First-principles data

amorphous SiO2 with 4.1 OH per nm², reaction O-H* + O-SnMe3* → (O)2SnMe2* + CH4 (later ligand exchange; following O-H* + SnMe4 → O-SnMe3* + CH4; the grafted Sn is bonded to one O of the surface), 1.45 nm² cell by RPBE//r2SCAN+rVV10 (remark: not checked against measurements; may be largely strain; one patch of a glass that a learned potential made) -> ΔE_rxn (to separated products) -0.32 eV, reaction energy to the adsorbed products, before desorption -0.15 eV, energy of desorption of the volatile reaction product -0.18 eV
Langmuir–Hinshelwood step cyclo[C(CH3)CCCHCH(O)](a) + O(a) → cyclo[C(CH2)CCCHCH(O)](a) + OH(a) over Ir(100) by r2SCAN+rVV10//rev-vdW-DF2 (remark: the same calculation in rev-vdW-DF2 missed its lab check) -> ETS − EIS, with the reactants adsorbed separately as the initial state 1.07 eV
aqueous conversion of [Sn(CH2N5)(CH3N5)(OH)] (distorted trigonal pyramidal, singlet, ligand bound by 2 ring N, protonated at ring N) to [Sn(CH2N5)2(H2O)2] (seesaw, singlet, ligand bound by 2 ring N), balanced by liquid water; ligand, in any protonation state: 5-aminotetrazolate by ωB97M-V/SMD//B3LYP-D4 with no outer waters (remark: not checked against measurements) -> standard ΔG at 25 °C 21.0 kJ mol⁻¹
amorphous In-Ga-Zn oxide (In:Ga:Zn = 3:2:1), O atom (bonded to 2 In and 1 Ga; 2.43 Å from the defect) at an O vacancy holding two H (charge 0; as two H on metals; the missing O was bonded to 3 In and 1 Ga; nearest metals In at 2.1 Å, Ga at 2.2 Å, In at 2.4 Å, In at 2.4 Å and Ga at 3.7 Å) by LAK on r2SCAN geometries (remark: such values missed their lab check; a learned potential made the glass) -> nuclear quadrupole coupling constant C_Q of ¹⁷O 4.41 MHz
amorphous In-Ga oxide (In:Ga = 1:2), O atom (bonded to 2 Ga; 3.37 Å from the defect) at an O vacancy (charge 0; the missing O was bonded to 3 Ga; nearest metals Ga at 1.5 Å, Ga at 1.5 Å, Ga at 2.4 Å, Ga at 3.0 Å and Ga at 3.0 Å) by LAK on r2SCAN geometries (remark: such values missed their lab check; a learned potential made the glass) -> nuclear quadrupole coupling constant C_Q of ¹⁷O -6.22 MHz
ZnSe (F-43m) with Sb on 3.12% of the Se sites (6.9×10²⁰ cm⁻³), periodic array of neutral dopants, at the undoped r2SCAN lattice, site symmetry -43m, no spin-orbit coupling by r²SCAN (remark: not checked against measurements; another form is close in energy, and other methods may prefer it; its carriers are neither clearly free nor bound) -> magnetic moment per dopant atom 0.97 μB, Sb magnetic moment 0.29 μB, magnetic moment μNN on the neighbors of Sb 0.08 μB
low-density amorphous structure of InGaZnO4 at 5.53 grams per cubic centimetre, In atom (with a share of the trapped electrons; neighbours O at 2.22, 2.23 and 2.26 Å; H at 1.82 Å; nearest metal In at 2.84 Å; 1.82 Å from the defect) at an O vacancy with one H 2.5 Å away (charge -1; as H on metal; the missing O was bonded to 4 In; the metals nearest to the vacant site are In at 1.9 Å, In at 2.0 Å, In at 2.5 Å, In at 2.7 Å and Ga at 3.6 Å) by HSE06 ΔSCF on r2SCAN geometries (remark: not checked against measurements; a learned potential made the glass; metals trap two of the electrons, and in HSE06 such forms are almost never as stable as charge +1; includes a lasting rearrangement of the glass; without the cell's charged background, about 0.2 eV higher per unit of positive charge) -> In 3d core-level binding energy shift relative to the In average in the defect-free film -0.28 eV
single Ga adatom on clean RuAl(110) by r2SCAN+rVV10 (remark: this method missed its lab check on metal adatoms; the program warned about an electronic state; the slab's magnetism may be an artefact) -> adsorption energy referenced to the isolated gas-phase atom (negative if bound) -4.006 eV
As-for-Si substitution at the B20 CoSi(001)‖Ti(0001) coincidence interface, area per solute 1.15 nm², surface cell ratio 6:15, relative rotation 0°, residual Ti strain 3.4% / -0.5% by RPBE (remark: the same calculation in r2SCAN missed its lab check; an idealized interface, with no sites tried inside the Ti; the partner has distorted; a lower structure may exist; a lower, rearranged form isn't counted; the interface was relaxed in a higher electronic state; the conductor would break within itself first) -> solute-induced change in the work of separation per solute atom in the Rice-Wang model, solute on the Ti side after fracture (negative = embrittling) -0.55 eV
amorphous InGaZnO_x (In/Ga/Zn molar ratio 1/4/1), O atom (neighbours Ga at 1.88 Å (which has 4 O), Ga at 1.95 Å (5 O), Ga at 1.96 Å (4 O); 3.83 Å from the defect) at an O vacancy holding one H (charge +1; as H on metal; the missing O was bonded to 2 Ga and 1 Zn; nearest metals Ga at 1.7 Å, Ga at 2.2 Å, Zn at 2.7 Å, Ga at 2.9 Å and Ga at 3.5 Å) by r2SCAN ΔSCF (remark: not checked against measurements; a learned potential made the glass; without the cell's charged background, about 0.2 eV higher per unit of positive charge) -> O 1s core-level binding energy shift relative to the O average in the defect-free film 0.74 eV
freestanding ZrO2 membrane with (001) faces and 6 cation layers, derived from the antipolar orthorhombic Pbca polymorph, indexed on a 10.1 × 5.3 × 5.1 Å cell, clean surfaces, 1 Ge substituting for Zr per 53 Å² cell, dopants in the central layers by r2SCAN+rVV10 (remark: not checked against measurements) -> average effective coordination number (ECN) of germanium atoms 5.7, mean Ge bond distance 1.935 Å, ⟨q_Bader⟩ of Ge 2.48 e, mean Δ(bond vector) far from dopants 0.04 Å
amorphous InGaZnO_x (In/Ga/Zn molar ratio 1/1/4), Zn atom (bonded to 3 O; to 4 O without the defect; 1.71 Å from the defect) at an O vacancy with one H 3.0 Å away (charge -1; as H on metal; the missing O was bonded to 1 In and 2 Zn; the metals nearest to the vacant site are In at 1.5 Å, Zn at 1.7 Å, Zn at 2.6 Å, Ga at 3.1 Å and Zn at 3.1 Å) by HSE06 on r2SCAN geometries (remark: such values missed their lab check; a learned potential made the glass; metals trap two of the electrons, and in HSE06 such forms are almost never as stable as charge +1) -> ⁶⁷Zn quadrupolar coupling constant C_Q 14.2 MHz
ruthenium interstitial in amorphous W50Si20N30, geometry-optimized from the largest cavities, site average by PBEsol on r2SCAN geometries (remark: the same calculation in r2SCAN missed its lab check; a learned potential made the glass; an estimate, as the glass settled further at some sites; single hops understate the barrier to diffusion) -> E_sol at the TS of the minimum-barrier hop (vs. bulk Ru) 1.69 eV
F-covered monoclinic HfO2(-111), 18.3 F atoms/nm², ligand transfer F* + PCl3 → Cl* + PFCl2, which hands Cl to a top Hf atom (originally bonded to 5 F and 3 O), simulation cell with a 1.31 nm² cross-section parallel to the surface by r2SCAN+rVV10 (remark: this method missed its lab check on barriers; a lower path may exist; the starting site has a lower form; the surface is metastable, as it has a lower form) -> activation energy from the adsorbed state 1.51 eV, energy of the transition state relative to the isolated reactants 0.96 eV, Ea,rev (from the adsorbed products) 0.82 eV
SiHCl2 adsorbed on a Ni/Si-terminated NiSi(111) slab already carrying 1.9 dmap per nm², 1.54 nm² cell, dmap: 1-dimethylamino-2-propoxide by rev-vdW-DF2 (remark: the layer has a lower arrangement that the search missed) -> minimum Si(ads)-Si(surf) bond distance 2.34 Å, r_max(Cl–Si), adsorbate-internal bonds 2.12 Å, silicon–hydrogen bond length in the adsorbate 1.49 Å
amorphous In-Zn mixed oxide with a molar In-to-Zn ratio of 2:1, In atom (neighbours O at 2.01, 2.01, 2.05 and 2.08 Å; nearest metal In at 3.06 Å; 2.52 Å from the defect) at an O vacancy (charge +2; the missing O was bonded to 4 In; nearest metals In at 2.4 Å, In at 2.5 Å, In at 2.5 Å, In at 2.7 Å and Zn at 3.5 Å) by HSE06 on r2SCAN geometries (remark: such values missed their lab check, which had only other elements; a learned potential made the glass) -> ¹¹⁵In quadrupole coupling C_Q (eQV_zz/h) 274 MHz, electric-field-gradient (EFG) asymmetry η 0.20
amorphous InGaZnO_x (In/Ga/Zn molar ratio 1/3/6), O atom (neighbours Ga at 1.82 Å (which has 4 O), Ga at 1.90 Å (3 O), Zn at 1.97 Å (4 O); 2.62 Å from the defect) at an O vacancy holding one H (charge +1; as H on metal; the missing O was bonded to 1 Ga and 2 Zn; nearest metals Zn at 1.8 Å, Ga at 1.8 Å, Ga at 2.8 Å, Zn at 2.9 Å and Zn at 3.4 Å) by r²SCAN (remark: not checked against measurements; a learned potential made the glass; without the cell's charged background, about 0.2 eV higher per unit of positive charge; with the core hole its sign may differ) -> initial-state ΔBE(O 1s) vs. the O mean in the defect-free film -0.18 eV, initial-state O 1s core-level binding energy shift relative to the same atom in the defect-free structure 0.21 eV
N2H4* dissociation to NH2NH* and H* on the Rh(111) surface at a Cp precoverage of 1.3 nm⁻², 1.57 nm² of surface per periodic cell by rev-vdW-DF2 (remark: this method missed its lab check on clean surfaces' barriers) -> activation energy (Ea) relative to the adsorbed reactant state 0.74 eV, activation barrier for the back reaction starting from separately adsorbed products 1.19 eV
gallium(III) nitride, substitutional Li impurity at the Ga site adjacent to a substitutional Si impurity at the Ga site, charge -1, atom: N with 1 Si at 1.72 Å, 2 Ga at 1.93 Å and 1 Li at 2.13 Å, 1.7 Å from the defect by r2SCAN ΔSCF (remark: such values missed their lab check) -> ΔBE(N 1s) vs. defect-free bulk -0.77 eV, initial-state component of the nitrogen 1s XPS chemical shift, referenced to the defect-free host -1.06 eV, screening contribution to the N 1s binding-energy shift with respect to the pristine crystal 0.29 eV
rhodium aluminide (Pm-3m, no. 221), copper impurity atoms dissolved, chemical-potential range limited by precipitation of the pure elements or by vacancies forming spontaneously, without other compounds as competing phases by optB86b-vdW on r2SCAN geometries (remark: the same calculation in r2SCAN missed its lab check) -> activation energy for Al-vacancy-mediated diffusion at equilibrium under Rh-rich conditions, referenced to the most stable site 2.37 eV, activation energy for Al-vacancy-mediated diffusion at equilibrium under Al-rich conditions, referenced to the most stable site 4.95 eV
nickel trialuminide (Pnma, no. 62), Fe3C-type structure (c < a < b), uniaxial tension along [010] by r²SCAN -> [100] lateral strain at a longitudinal tensile strain of 1% -0.3 %, [100] lateral strain at a longitudinal tensile strain of 2.5% -0.8 %, [100] lateral strain at a longitudinal tensile strain of 5% -2.0 %, [100] lateral strain at a longitudinal tensile strain of 7.5% -3.8 %, [100] lateral strain at a longitudinal tensile strain of 10% -5.7 %
wurtzite AlN (P63mc), B on Al's site next to a vacancy of Al, charge -3, C1 symmetry by HSE06 at r2SCAN's lattice (remark: the structure may be metastable in r2SCAN) -> smallest bond length r(B–N) at the defect centre 1.511 Å
C_Si with additional H in the near-interface region of SiO2/4H-SiC(11-20), 6.8 Å into the 4H-SiC from interface 1 by HISS (remark: one site in one model; not checked against measurements) -> H binding energy at fixed charge state q = 0 (free-atom reference, positive = bound) 1.79 eV, E_bind relative to an isolated H atom (Fermi energy at the 4H-SiC VBM, positive for exothermic binding) 3.45 eV, E_bind(H) (isolated-atom reference, exothermic positive, EF at midgap of 4H-SiC) 1.79 eV, H binding energy Eb (free-atom reference, positive if bound, EF at the 4H-SiC CBM) 2.41 eV
V_O with added H near the a-La2O3/a-SiO2 interface, 2.4 angstroms inside the La2O3 (amorphous) from interface 1 by HSE (remark: one site in one model; not checked against measurements) -> H binding energy at fixed charge state q = +1 (free-atom reference, positive = bound) 3.36 eV, H binding energy at fixed charge state q = 0 (free-atom reference, positive = bound) 3.16 eV